Formula  Space group  Case  Method  Remark  Result
Ni₂TiIn  P4/mmm  -  r²SCAN  -  imaginary part of the interband dielectric function at 0.5 eV 18; imaginary part of the interband dielectric function at 0.75 eV 32; imaginary part of the interband dielectric function at 1 eV 28; imaginary part of the interband dielectric function at 1.25 eV 21; imaginary part of the interband dielectric function at 1.5 eV 20; imaginary part of the interband dielectric function at 2 eV 19
Sr₇H₁₂At₂  P6̄  -  r²SCAN  -  conduction-band effective mass 2.20 m_0
Cs2AgHoCl6  Fm-3m  -  HSE  4f levels left out  calculated band gap 5.33 eV
Cr₃B₂  P4/mbm  -  r²SCAN  -  magnetic moment 0.07 μ_B/atom
InGaThCl₆  P3̄1c  -  r²SCAN+rVV10  -  me* (∥ ab) 45 m_0; electron effective mass me* along the c direction 21 m_0
Sc5Pt4In  P4/mmm  -  r²SCAN  -  K0 118 GPa
Cs₂KNpCl₆  R3̄m  -  r²SCAN+U  -  magnitude of the Np spin magnetic moment with spin-orbit coupling 3.56 μB; net spin moment μS from a spin-orbit calculation 3.88 μB per formula unit
ScCrAs₂  R3̄m  -  r²SCAN + SOC  -  magnetocrystalline anisotropy constant 0.070 MJ/m³; magnetic anisotropy energy (MAE) 0.032 meV per magnetic atom; spin magnetization 0.46 T
KPu₄Cl₁₂  Im3̄  -  r²SCAN+U  -  plasma frequency 0.46 eV; root-mean-square Fermi velocity 0.65 ×10⁵ m/s; figure of merit ρ0λ 161 ×10⁻¹⁶ Ω m²; transport spin polarization 100 %
Gd2Cu2O2TeS  P4mm  155Gd Mössbauer spectrum  r²SCAN  -  average Mössbauer isomer shift (IS) referenced to a source in a matrix of SmPd₃ 0.53 mm/s
BaFe2IrO6(O2)  C2/m  -  HSE  -  calculated band gap 0.84 eV
CeAg2ZnF8  P-1  -  r²SCAN  -  calculated Eg (direct) 0.62 eV
MgCoAs2O7  P21/c  -  r²SCAN+U  -  conduction-band effective mass 0.46 m_0
Zr₂Zn₂Sn  Cmmm  -  r²SCAN  -  bare conduction-electron plasma energy Ep 3.10 eV; minimum unscreened ħω_p over polarizations 2.78 eV; lowest plasmon excitation energy 15.78 eV; solar absorptance αs (opaque) 45 %; visible light transmittance of a 10 nm film 24 %; width of the hyperbolic region 0.00 eV
VCu₅Zn₄  P4/mmm  -  r²SCAN  -  K0 136 GPa
NbMnP  P2₁/m  -  r²SCAN  -  formation enthalpy -0.84 eV/atom
Ba₂Ag₂CuZnF₁₄  C2/c  -  r²SCAN+U  -  avg. Bader vol. (Ag) 12.3 Å3; avg. Bader vol. (Ba) 23.0 Å3; avg. Bader vol. (Cu) 9.0 Å3; avg. Bader vol. (Zn) 9.3 Å3; avg. Bader vol. (F) 13.2 Å3
CoPtSn₄  P4/mmm  -  r²SCAN  -  electric field gradient (EFG) Vzz at cobalt nuclei -0.80 ×10²¹ V/m²; ηQ(Co) 0.00; absolute value of the nuclear quadrupole coupling constant of cobalt 8.13 MHz; highest Co NQR frequency 1.74 MHz; electric field gradient (EFG) Vzz at tin nuclei -6.43 ×10²¹ V/m²; ηQ(Sn) 0.92
Y4SiAsTe2  P2/m  -  r²SCAN+rVV10  -  imaginary part of the interband dielectric function at 3 eV 8.1; imaginary part of the interband dielectric function at 5 eV 10
Mn4InC2As  P-6m2  -  r²SCAN  -  Mn 3d partial density of states at the Fermi level per eV per Mn atom 0.24; In 5s partial density of states at the Fermi level per eV per In atom 0.005; In 5p partial density of states at the Fermi level per eV per In atom 0.062; C 2p partial density of states at the Fermi level per eV per C atom 0.028; As 4s partial density of states at the Fermi level per eV per As atom 0.024; As 4p partial density of states at the Fermi level per eV per As atom 0.097
Hf₂Ni₂Rh₄B  I4/mmm  -  r²SCAN  -  saturation magnetic polarisation Js 0.044 T; DOS spin polarization at EF -63 %
Ni₈RuRh₂  C2/m  -  r²SCAN  -  (ρλ)_max (worst transport axis) 11.7 ×10⁻¹⁶ Ω m²; transport spin polarization 38 %
SrCaGaGe  Amm2  -  r²SCAN  -  width of the hyperbolic region 0.45 eV; average interband ε₂ between 800 and 2500 nm 8.1
Ba₆Ge₂NH  P2₁/c  -  r²SCAN+rVV10 shifted to the HSE06 gap  -  refractive index at 589 nm in a direction 9° from the a axis 3.42; b-axis refractive index at 589 nm 3.22; refractive index n for 589 nm light polarised almost normal to the a–b plane 3.58